Calculated properties

## Si-O bond breaking by acid hydrolysis (H3O⁺, aqueous) in the Si(GeH3)3-OH cluster model of SiGe, extra explicit waters: 3, etchant: 1 M, mechanism: associative
PBE0-D3(BJ)/SMD//B3LYP-D4 results
remark: this method missed its lab check; probably too high, as the hydronium must stay beside the bond
G(reactant complex) − G(separated reactants) at 25 °C: 24.3 kJ/mol
free energy of the adduct intermediate relative to the isolated reactants at 25 °C: 67.4 kJ/mol
Gibbs free energy of the product complex relative to the separated reactants at 25 °C: 20.4 kJ/mol

## the aqueous cleavage of the Al-O bond of AlF2(H2O)-OAl(OH)2(H2O) (a cluster model of Al2O3) by HF, 3 further explicit waters, etchant at 1 mol/L, a path on which the metal first binds the new group
ωB97M-V/SMD//B3LYP-D4 results
remark: this method missed its lab check; includes the metal's uptake of water; the metal may hold too few waters; forms with a further bridge, which can be much lower, were left out
G(reactant complex) − G(separated reactants) at 25 °C: -37.7 kJ/mol
Gibbs energy of activation Δ‡G for TS1 measured from the isolated reactants (formation of the Al-F bond, 25 °C): -10.0 kJ/mol
Gibbs free energy of the intermediate (bond intact, new non-water ligand on the metal) relative to the separated reactants at 25 °C: -60.5 kJ/mol
ΔG‡(TS2) with respect to the separated reactants for Al–O bond scission at 25 °C: -22.1 kJ/mol
Gibbs free energy of the product complex relative to the separated reactants at 25 °C: -45.2 kJ/mol

## aqueous NH2O⁻ cleavage of the Si-Sb bond of the SiH2(OH)-SbH2 cluster, a model of antimony-doped silicon, extra explicit waters: 3, etchant: 1 M, mechanism: associative
ωB97M-V/SMD//B3LYP-D4 results
remark: this method missed its lab check
G(reactant complex) − G(separated reactants) at 25 °C: -19.7 kJ/mol
Gibbs energy of activation Δ‡G for TS1 measured from the isolated reactants (formation of the Si-O bond, 25 °C): 15.7 kJ/mol
Gibbs free energy of the first intermediate (adduct) relative to the separated reactants at 25 °C: -31.4 kJ/mol
ΔG‡(TS2) with respect to the separated reactants for Si–Sb bond scission at 25 °C: -20.7 kJ/mol
ΔG of the second intermediate vs. separated reactants (bond broken, new group bound to the center, 25 °C): -50.4 kJ/mol
relative Gibbs energy of the third transition state (hydrogen transfer, 25 °C, separated reactants = 0): -18.5 kJ/mol

## W-O bond breaking by acid hydrolysis (H3O⁺, aqueous) in the WO2(OH)-OWO2OH cluster model of WO3, with 6 extra water molecules treated explicitly, 1 mol L⁻¹ etchant, via hydrolysis
ωB97M-V/SMD//B3LYP-D4 results
remark: this method missed its lab check; includes the metal's uptake of water; the metal may hold too few waters; forms with a further bridge, which can be much lower, were left out
G(reactant complex) − G(separated reactants) at 25 °C: -53.0 kJ/mol
ΔGTS relative to the free reactants for W–O bond scission at 25 °C: -3.9 kJ/mol
Gibbs free energy of the product complex relative to the separated reactants at 25 °C: -23.8 kJ/mol

## the aqueous cleavage of the Si-O bond of SiF3-OSi(OH)3 (a cluster model of SiO2) by HF, 2 further explicit waters, etchant at 1 mol/L, associative path
LC-ωPBE-D3(BJ)/SMD//B3LYP-D4 results
remark: this method missed its lab check
G(reactant complex) − G(separated reactants) at 25 °C: 21.8 kJ/mol
ΔG at 25 °C from the separated reactants to the first transition state (Si–F bond formation with hydrogen transfer): 36.0 kJ/mol
Gibbs free energy of the first intermediate (adduct) relative to the separated reactants at 25 °C: 4.3 kJ/mol
Gibbs free energy of TS2 (Si–O bond formation with H transfer) relative to the separated reactants at 25 °C: 43.9 kJ/mol
Gibbs energy ΔG of the 2nd intermediate (addition complex) relative to the infinitely separated reactants at 25 °C: 11.7 kJ/mol
free energy of the third transition state (Si-O bond breaking with hydrogen transfer) with respect to the isolated reactants at 25 °C: 29.1 kJ/mol

## HCl-induced Zr–O bond scission in Zr(OSiH3)2(OH)-OSiH3 (a cluster representing zirconium silicate) in water, 3 additional explicit water molecules, 1 M preassociated etchant, incoming ligand binds to the metal first
PBE0-D3(BJ)/SMD//B3LYP-D4 results
remark: this method missed its lab check; includes the metal's uptake of water; the metal may hold too few waters; forms with a further bridge, which can be much lower, were left out
G(reactant complex) − G(separated reactants) at 25 °C: -56.8 kJ/mol
Gibbs energy of activation Δ‡G for TS1 measured from the isolated reactants (formation of the Zr-Cl bond, 25 °C): -10.3 kJ/mol
ΔG of the first intermediate (bond unbroken, new non-aqua ligand on the metal) vs. separated reactants at 25 °C: -54.1 kJ/mol
ΔG(TS2, 3 H transfers) vs. separated reactants at 25 °C: -9.7 kJ/mol
ΔG(IM2) relative to isolated reactants (bond unbroken, new metal-bound group other than H₂O, T = 25 °C): -23.1 kJ/mol
ΔG(separated reactants → Zr-O cleavage TS3) at 25 °C: 7.9 kJ/mol

## Si–H bond oxidation in SiH(OH)2-H by aqueous H2O2, oxidation in a single elementary step, 1 molar etchant, 3 more waters included explicitly
ωB97M-V/SMD//B3LYP-D4 results
remark: this method missed its lab check
G(reactant complex) − G(separated reactants) at 25 °C: 21.8 kJ/mol
free-energy barrier from the separated reactants for formation of the Si–O and H–O bonds with cleavage of the Si–H and O–O bonds at 25 °C: 115.8 kJ/mol
Gibbs free energy of the product complex relative to the separated reactants at 25 °C: -437.7 kJ/mol

## the aqueous cleavage of the Si-Ge bond of Si(GeH3)(OH)2-GeH3 (a cluster model of SiGe) by F⁻, 6 further explicit waters, etchant at 1 mol/L, associative path
r²SCAN-D4/SMD//B3LYP-D4 results
remark: this method missed its lab check
G(reactant complex) − G(separated reactants) at 25 °C: -3.2 kJ/mol
Gibbs energy of activation Δ‡G for TS1 measured from the isolated reactants (formation of the Si-F bond, 25 °C): 26.5 kJ/mol
Gibbs free energy of the first intermediate (adduct) relative to the separated reactants at 25 °C: 11.1 kJ/mol
ΔG‡(TS2) with respect to the separated reactants for Si–Ge bond scission at 25 °C: 22.2 kJ/mol
ΔG of the second intermediate vs. separated reactants (bond broken, new group bound to the center, 25 °C): -2.4 kJ/mol
relative Gibbs energy of the third transition state (hydrogen transfer, 25 °C, separated reactants = 0): -6.7 kJ/mol

## SiGe cluster model SiH(GeH3)(OH)-H undergoing Si-H oxidation by H2O2 in water, stepwise oxidative pathway, 1 M etchant, 3 added explicit waters
PBE0-D3(BJ)/SMD//B3LYP-D4 results
remark: this method missed its lab check
G(reactant complex) − G(separated reactants) at 25 °C: 18.1 kJ/mol
free energy of the adduct intermediate relative to the isolated reactants at 25 °C: 75.8 kJ/mol
TS2 free energy relative to the sum of the isolated reactants (H-O forms as Si-H and O-O break with H transfer, T = 25 °C): 106.2 kJ/mol
Gibbs free energy of the product complex relative to the separated reactants at 25 °C: -426.4 kJ/mol

## the aqueous oxidation of the Si-Si bond of SiH2(SiH3)-SiH3 (a cluster model of silicon) by H2O2, 4 further explicit waters, etchant at 1 mol/L, multistep oxidation
DLPNO-CCSD(T)/CBS//B3LYP-D4 plus ωB97M-V/SMD solvation results
remark: this method missed its lab check
G(reactant complex) − G(separated reactants) at 25 °C: 30.7 kJ/mol
ΔG (separated reactants → intermediate, bond uncleaved, T = 25 °C): 107.4 kJ/mol
free energy of the second transition state (formation of the Si-O bond with cleavage of the Si-Si and O-O bonds) with respect to the isolated reactants at 25 °C: 124.4 kJ/mol
Gibbs free energy of the product complex relative to the separated reactants at 25 °C: -472.9 kJ/mol

## aqueous cleavage of the Ti-N bond of Ti(OH)3-NHTi(OH)3 (a cluster model of the oxidised surface of a nitride of Ti) by two HF, 3 additional explicit water molecules, 1 M preassociated etchant, incoming ligand binds to the metal first
r²SCAN-D4/SMD//B3LYP-D4 results
remark: this method missed its lab check; includes the metal's uptake of water; the metal may hold too few waters; forms with a further bridge, which can be much lower, were left out
G(reactant complex) − G(separated reactants) at 25 °C: -54.5 kJ/mol
ΔG(IM2) relative to isolated reactants (bond unbroken, new metal-bound group other than H₂O, T = 25 °C): -111.6 kJ/mol
ΔG(separated reactants → Ti-N cleavage TS3) at 25 °C: -79.8 kJ/mol

## the aqueous cleavage of the Ta-O bond of TaO(OH)2-OTaO(OH)2 (a cluster model of Ta2O5) by HO2⁻ (keeping its O-O bond), 3 further explicit waters, etchant at 1 mol/L, a path on which the metal first binds the new group
PBE0-D3(BJ)/SMD//B3LYP-D4 results
remark: this method missed its lab check; includes the metal's uptake of water; the metal may hold too few waters; forms with a further bridge, which can be much lower, were left out
G(reactant complex) − G(separated reactants) at 25 °C: -105.7 kJ/mol
Gibbs energy of activation Δ‡G for TS1 measured from the isolated reactants (formation of the Ta-O bond, 25 °C): -96.8 kJ/mol
ΔG of the first intermediate (bond unbroken, new non-aqua ligand on the metal) vs. separated reactants at 25 °C: -107.3 kJ/mol
Gibbs free energy of the second transition state (H transfer) relative to the separated reactants at 25 °C: -101.4 kJ/mol
ΔG(IM2) relative to isolated reactants (bond unbroken, new metal-bound group other than H₂O, T = 25 °C): -128.6 kJ/mol
Gibbs energy ΔG at 25 °C of the third intermediate referenced to the separated reactants (uncleaved bond, new ligand other than water at the metal centre): -146.6 kJ/mol